- Ta3CrSe8, sheet: PW91 calculated band gap 0.00 eV
- Be2BiI(11-20) surface in P3m1, 10.3 Å thin film: PBEsol (remark: doubtful: the cells may differ in a second way, such as a distortion that only some of them made, so their differences needn't come from the stated change) specific surface energy 0.01 J/m²
- In2GaAs2Sb(010) surface in Imm2, 12.9 Å thin film: HSE06+D3(BJ) electron affinity (EA) 3.77 eV
- GeSi2N4 in Pm, C_N (site 2 of 8), on 1 of 16 sublattice sites: optB88-vdW (remark: doubtful: it includes the strain energy of another functional's geometry) ΔE_sub 3.20 eV
- Ti3Ta3Al2C4 in P-3m1, Va_Ti^{0} (3-fold site), 48-atom supercell: PBEsol near-Fermi-level density of states (DOS, window half-width ≈ 0.4 eV) 0.359 states/eV per atom
- WMo2S6 in Cm: MACE-MPA-0+D3(BJ) (machine-learned potential) V/N 17.6 Å³ per atom
- hcp Ru in P63/mmc, neutral Ru vacancy, 36-atom cell: PBEsol mean outward NN displacement Δr around the defect -0.003 Å, largest atomic shift in the host crystal 0.024 Å
- C, sheet: r2SCAN mean in-plane stiffness (2D Young's modulus) 195.4 N/m
- TiAl2(001) surface in Cmcm, 9.4 Å thin film: PBEsol avg. NN distance rNN 2.711 Å, geometric slab thickness excluding atomic radii 7.553 Å, smallest interatomic separation 2.678 Å
- GeSi3O8 in Immm, neutral Si vacancy (site 1 of 2), 36-atom cell: revPBE+D3(BJ) (remark: doubtful: the moment doesn't fit the electron count, so bands are partly filled on this k-mesh) cell spin magnetic moment 2.363 Bohr magnetons, maximum local spin moment 0.546 Bohr magnetons
- NiAu in C2/m, (001) surface, 4.3 Å film: vdW-DF-C09 workfunction 5.16 eV
- ordered Cd0.5Mg0.5O(10-10) surface in R-3m, 4.5 Å thin film: r2SCAN electron affinity (EA) 4.49 eV
- Ta2NbN3(10-10) surface in P-62m, 13.5 Å thin film: SevenNet-0 (machine-learned potential) specific surface energy 1.94 J/m²
- hcp cadmium(0001) surface, 15.9 Å thin film: SCAN (remark: doubtful: the k-mesh, or the interpolation on it, may be too coarse) near-Fermi-level density of states (DOS, window half-width ≈ 0.2 eV) 0.195 states/eV per atom
- Ga3Al3Sb3Bi2As in Cm: PET-MAD-S 1.6 (machine-learned potential) V/N 28.9 Å³ per atom
- rock-salt ZnO in Fm-3m, (001) surface, 10.8 Å film: WC calculated min. direct gap 1.955 eV; vs observed: bulk ZnO (wurtzite, P63mc): band gap = 3.37 eV